Within binary-encounter-Bethe (BEB) theory on Hartree-Fock orbitals with an ωB97M-V threshold, gaseous ZnCl2 (name: zinc dichloride) (remark: not checked against measurements) is found to have a total electron-impact ionization cross section at 12 eV of 0.0438 Å², a total electron-impact ionization cross section at 15 eV of 1.13 Å², a total electron-impact ionization cross section at 20 eV of 3.31 Å², a total electron-impact ionization cross section at 30 eV of 6.03 Å², a total electron-impact ionization cross section at 50 eV of 8.33 Å² and a total electron-impact ionization cross section at 70 eV of 8.81 Å². Substitutional rhenium in tungsten was studied in DFT-PBEsol (remark: this method missed its lab check), where its relaxation volume equals -1.1 Å³, its slope of the formation energy with tensile biaxial strain in the (110) plane equals 26 meV/% and its slope of the formation energy with tensile strain under uniaxial stress along [100] equals 10 meV/%. Within optB88-vdW//rev-vdW-DF2, Al(CH3)2F adsorbed on Mo(321) (remark: the same calculation in rev-vdW-DF2 missed its lab check) is found to have an adsorption energy (negative if bound) of -2.31 eV and a formation energy (against Al(s), CH4(g), HF(g) and H2(g)) of -2.65 eV. Within rev-vdW-DF2, H-precovered Ru(0001) (7.5 H per nm²) with adsorbed Ru(CO)5 (1.59 nm² cell) (remark: this method missed its lab check on clean surfaces; a ligand is bound by another atom than usual; it may split as it lands) is found to have an adsorption energy (negative if bound) of -3.87 eV. One N2 molecule in glassy HfO2 (at one cell's bottleneck, in a ring of 5 Hf and 5 O atoms, centred 1.69 Å from the nearest atom of the undisturbed glass, closest contact N to O 2.11 Å, at the transition state) was studied in r2SCAN+rVV10 (remark: a learned potential made the glass; bonds of the glass change; for the intact gas, which may also react with the glass; a lower path may be missing), where its harmonic wavenumber of the guest with the glass held still (highest mode) equals 2320 cm-1, its harmonic wavenumber of the guest with the glass held still (2nd highest mode) equals 490 cm-1, its harmonic wavenumber of the guest with the glass held still (3rd highest mode) equals 410 cm-1, its harmonic wavenumber of the guest with the glass held still (4th highest mode) equals 280 cm-1 and its harmonic wavenumber of the guest with the glass held still (5th highest mode) equals 250 cm-1. the gas-phase dissociation Zn(OH)(acac)⁺ → Zn(acac)⁺ + OH (acac: acetylacetonato) was studied in ωB97M-V//ωB97X-D3(BJ) (remark: not checked against measurements), where its dissociation energy at 0 K equals 2.41 eV. Within rev-vdW-DF2//r2SCAN+rVV10, the removal of one surface atom as MgBr2(g) on initially bare MgO(100), after adsorbing 8.5 HBr per nm² (1.41 nm² cell) (remark: not checked against measurements; a rebuilt layer, which a real surface needn't reach; an upper bound) is found to have a removal energy (at the easiest site found, with any ligands taken from the surface) of 3.22 eV. Within ωB97M-V//PBE0-D3(BJ), the gas-phase reaction BCl2(NHEt) → BCl2(NH2) + C2H4 (remark: not checked against measurements) is found to have an activation enthalpy at 298 K (one step) of 343.3 kJ/mol, a Gibbs energy of activation at 298 K and 1 bar (one step) of 342 kJ/mol, a Gibbs energy of activation at 500 K and 1 bar (one step) of 341 kJ/mol and a Gibbs energy of activation at 700 K and 1 bar (one step) of 340 kJ/mol. a Si vacancy with added 2 H near the interface of HfO2/SiO2 on Si0.75Ge0.25(001) strained to Si (3.1 Å into the Si0.75Ge0.25 from interface 1, the upper (001) face of Si0.75Ge0.25 against SiO2) was studied in DFT-r2SCAN (remark: one site in one model; the same calculation in HSE06 missed its lab check), where its transition level above valence band of Si0.75Ge0.25 (0/-1) equals 0.54 eV. Within r2SCAN+rVV10//rev-vdW-DF2, the TiH(NH)F adsorbate on the N/Ti-terminated TiN(100) facet (remark: the same calculation in rev-vdW-DF2 missed its lab check) is found to have a formation energy (against Ti(s), HF(g), NH3(g) and H2(g)) of -3.51 eV. Within DFT-PBEsol, the band of the bend of NH bonded to two Si (the lower in wavenumber of 2 such; one mode per cell) at the reacting site after the step N-H* + MoF6 → N-MoF5* + HF on (0001)-oriented β-Si3N4 with 6.0 NH2 and 6.0 NH surface species per nm² (1.5 nm² cell) (remark: not checked against measurements; the product may have lower forms) is found to have an infrared intensity (per cell, field normal to the surface) of 0.0 km/mol. B2 PdIn was studied in PBEsol + Boltzmann transport (remark: the same calculation in r2SCAN missed its lab check), where its electron mean free path at 295 K, as ρλ over the phonon-limited resistivity equals 7.33 nm and its current-weighted electron mean free path at 295 K equals 8.13 nm. cyclo-C(CF3)CHC(CF3)OSiHO adsorbed on Rh(111) was studied in rev-vdW-DF2, where its net Bader charge on the adsorbate equals 0.06 e, its work function change on adsorption (one adsorbate per 1.57 nm²) equals 0.15 eV and its highest harmonic wavenumber of the adsorbate equals 2987 cm-1. Within DFT-PBEsol, LiNbO3 (R3c) (LiNbO3-type structure, in biaxial tension in (0001), equal strains in the plane, free along its normal) (remark: past the first instability in r2SCAN) is found to have a mean in-plane true stress (at 6% biaxial strain) of 9.46 GPa, a mean in-plane true stress (at 8% biaxial strain) of 10.6 GPa, a mean in-plane true stress (at 9% biaxial strain) of 10.7 GPa, a mean in-plane true stress (at 10% biaxial strain) of 10.6 GPa, a mean in-plane true stress (at 11% biaxial strain) of 10.3 GPa and a mean in-plane true stress (at 12% biaxial strain) of 11.3 GPa. N-adsorbed RuAl(110) (θ = 12.0 N/nm², initially adsorbate-free surface) (1.00 nm² cell) was studied in r2SCAN+rVV10 (remark: a rebuilt layer, which a real surface needn't reach; r2SCAN+rVV10's magnetism here may be an artefact), where its mean Bader charge before the modification (surface Al bonded to 1 N of the added atoms) equals 2.16 e, its mean Bader charge after the modification (surface Al bonded to 1 N of the added atoms) equals 2.17 e, its mean length of the intact back bonds to Ru before the modification (surface Al bonded to 1 N of the added atoms) equals 2.573 Å and its mean length of the intact back bonds to Ru after the modification (surface Al bonded to 1 N of the added atoms) equals 2.651 Å. Within DFT-r2SCAN, an O atom (bonded to 2 In and 2 Zn; 3.02 Å from the defect) at an O vacancy holding one H (charge +1; as H on metal; the missing O was bonded to 3 In and 1 Zn; nearest metals Zn at 1.7 Å, In at 2.2 Å, In at 2.5 Å, In at 2.6 Å and In at 3.4 Å) in amorphous In-Ga-Zn-O (In:Ga:Zn = 3:1:2) (remark: such values missed their lab check; a learned potential made the glass; includes a lasting rearrangement of the glass) is found to have a quadrupole coupling C_Q of ¹⁷O of 3.20 MHz and a field-gradient asymmetry η of 0.61. Co on Si's site in diamond cubic Si (Fd-3m) (neutral, 1 unpaired electron, 1e20 defects/cm³) was studied in PBEsol (partly with r2SCAN force constants) + T-matrix and Boltzmann transport (remark: the same calculation in r2SCAN missed its lab check; leaves out scattering by the defect's spin or reorientation; rough, as its electronic state depends on the k-points), where its lattice thermal conductivity at 200 K equals 52.9 W/(m K), its lattice thermal conductivity at 400 K equals 33.6 W/(m K) and its lattice thermal conductivity at 600 K equals 25.1 W/(m K). The reaction Sr* + F* + Si(CH3)3(OCH3)(g) → Sr(OCH3)* + SiF(CH3)3(g) at a top Sr atom (originally bonded to 7 F) on SrF2(111) (1.29 nm² cell) was studied in HSE06-D3(BJ)//r2SCAN+rVV10 (remark: not checked against measurements), where its reaction energy of the ligand's uptake equals 0.28 eV. the gas-phase dissociative electron attachment e⁻ + SnMe(NH2)3 → Sn(NH2)3⁻ + CH3 was studied in B2GP-PLYP-D3(BJ)//ωB97X-D3(BJ) (remark: not checked against measurements), where its thermochemical threshold energy at 0 K equals 0.73 eV. Within r2SCAN+rVV10, the band of the C-H stretch of CH3 bonded to N (the highest in wavenumber of 3 such; 3 modes per cell) at the reacting site after the step N-H* + Hf(NMe2)4 → N-Hf(NMe2)3* + HNMe2 on NH2/H-terminated AlN(10-10) (one NH2 on each surface Al, one H on each surface N) (0.9 nm² cell) (remark: noisy force constants; the product may have lower forms) is found to have a harmonic wavenumber (intensity-weighted mean) of 3088 cm-1, an anharmonic wavenumber (Morse estimate) of 2956 cm-1 and a harmonic wavenumber with D in place of H of 2281 cm-1. Within rev-vdW-DF2, Zn(dmap) adsorbed on Cu(111) (dmap: 1-dimethylamino-2-propoxide) is found to have a longest C-N bond length within the adsorbate of 1.49 Å. one Kr atom on free-standing graphene with a ten-atom hole (two fused rings) whose 8 rim atoms each carry one H was studied in transition-state theory on r2SCAN+rVV10 (remark: not checked against measurements; rough, by a factor of ten or more; no tunnelling), where its log10 of the rate of crossing the barrier through the sheet in s⁻¹ (per opening, from the gas at 1 bar, 25 °C) equals -1.4, its log10 of the prefactor for crossing the barrier through the sheet in s⁻¹ (per opening, from the gas at 1 bar, 25 °C) equals 5.9, its log10 of the rate of crossing the barrier through the sheet in s⁻¹ (per opening, from the gas at 1 bar, 400 °C) equals 2.9 and its log10 of the prefactor for crossing the barrier through the sheet in s⁻¹ (per opening, from the gas at 1 bar, 400 °C) equals 6.1. Within B3LYP-D4/C-PCM, the fourth transition state in the aqueous cleavage of the Ti-O bond of Ti(OH)3-OTi(OH)3 (a cluster model of TiO2) by H3PO4 (3 further explicit waters, etchant at 1 mol/L, a path on which the metal first binds the new group; at this point: Ti-O breaks) is found to have a Ti-O distance (bond to the leaving group) of 3.115 Å and a magnitude of the imaginary frequency of 52 cm-1. Within r2SCAN with semicore states, an In atom (bonded to 6 O at 2.14 to 2.33 Å) in amorphous In-Ga-Zn-O (In:Ga:Zn = 5:1:6) (defect-free, quenched sample 2) (remark: such values missed their lab check, which had only other elements; a learned potential made the glass; the sign means little, as η is near 1) is found to have a quadrupole coupling C_Q of ¹¹⁵In of -170 MHz. Within HSE06 ΔSCF on r2SCAN+rVV10 geometries, a surface Al atom (bonded to 5 O; 1.9 Å below the adsorbate-free surface's top heavy atom) beside intact adsorbed CF2 on amorphous Al2O3 with 7.2 OH per nm² (coverage 0.90 per nm²) (remark: its lab check passed, but had no case like this; one small patch, and a learned potential made the glass; the surface is metastable, as it has a lower form; at best metastable, as a reacted form is lower; a bond of the surface opens) is found to have a core-level Al 2p3/2 binding-energy shift (relative to the substrate's own line) of 0.51 eV. the reaction Al(CH3O)Cl* → Al(CH3O)* + Cl* on Al-terminated Al3Ta(110) was studied in r2SCAN+rVV10//rev-vdW-DF2 (remark: this method puts whole depositions too far uphill), where its reaction energy (each species adsorbed separately) equals 0.93 eV. Fd-3m diamond containing 1.4×10²¹ cm⁻³ of substitutional N (0.781% of all C sites) (periodic array of neutral dopants, at the undoped r2SCAN lattice, site symmetry 3m, no spin-orbit coupling) was studied in LAK on r2SCAN geometries (remark: not checked against measurements), where its theoretical mean energy of the minority-spin impurity band in the gap (above the valence band edge) equals 4.44 eV, its theoretical bottom of the minority-spin impurity band in the gap (above the valence band edge) equals 4.12 eV, its theoretical top of the minority-spin impurity band in the gap (above the valence band edge) equals 4.66 eV, its filling of the minority-spin impurity band in the gap equals 0.0 %, its share on N of the minority-spin impurity band in the gap equals 17 % and its share on N's neighbors of the minority-spin impurity band in the gap equals 40 %. Within LAK on r2SCAN geometries, an In atom (bonded to 5 O and 1 H; to 6 O without the defect; 2.05 Å from the defect) at an O vacancy holding one H (charge +1; as H on metal; the missing O was bonded to 3 In and 1 Zn; nearest metals Zn at 1.8 Å, In at 2.2 Å, In at 2.3 Å, In at 2.5 Å and In at 3.6 Å) in amorphous In-Ga-Zn oxide (In:Ga:Zn = 5:1:3) (remark: such values missed their lab check, which had only other elements; a learned potential made the glass) is found to have a quadrupole coupling C_Q of ¹¹⁵In of -228 MHz. Within DFT-PBEsol, rutile-structured TiO2 with 2 aluminum substituted for titanium and 1 missing oxygen atom per 16 formula units (lowest arrangement found, (001) film at 0% biaxial strain, space group Cm, the ideal rutile cell's axes a ≤ b, single domain at 0 K and fixed strain) (remark: the same calculation in r2SCAN+rVV10 missed its lab check; functionals disagree on whether it's polar; seems to include a switch that may be irreversible; the cell is polar, so this may be a frozen ferroelectric's response; r2SCAN+rVV10 missed a lab check of how strain shifts anatase's soft mode; undoped rutile TiO2 comes out much too soft) is found to have a polarization induced by 1 MV/cm (normal to the film, in the softer sense) of 35.93 μC/cm² and an energy density stored at 1 MV/cm (normal to the film, in the softer sense) of 5.12 J/cm³. Within ωB97X-D3(BJ), gaseous SH(OiPr) (name: hydrido(isopropoxo)sulfur) is found to have a Hirshfeld charge on the S atom of 0.01 e, a Hirshfeld charge on the lone H on the central S of 0.05 e and a Hirshfeld charge on the isopropoxo ligand of -0.06 e. oxidation by aqueous peracetic acid (PAA) of the Ge–Ge bond in germanium modeled as a GeH(GeH3)2–GeH3 cluster (3 further explicit waters, etchant at 1 mol/L, one-step oxidation) was studied in ωB97M-V/SMD//B3LYP-D4 (remark: this method missed its lab check), where its Gibbs energy of the reactant complex relative to the separated reactants (25 °C) equals 22.0 kJ/mol and its Gibbs energy of the product complex relative to the separated reactants (25 °C) equals -324.4 kJ/mol. An In atom (bonded to 5 O; 3.48 Å from the defect) at an O vacancy (charge +2; the missing O was bonded to 1 In, 2 Ga and 1 Zn; nearest metals Ga at 2.2 Å, Ga at 2.2 Å, In at 2.3 Å, Zn at 2.7 Å and In at 3.3 Å) in non-crystalline InGaZnO4 was studied in DFT-r2SCAN (remark: not checked against measurements; a learned potential made the glass; without the cell's charged background, about 0.2 eV higher per unit of positive charge; with the core hole its sign may differ), where its initial-state In 1s binding-energy shift (relative to its element's mean in the defect-free film) equals 0.53 eV and its initial-state In 1s binding-energy shift (relative to the same atom without the defect) equals -0.20 eV.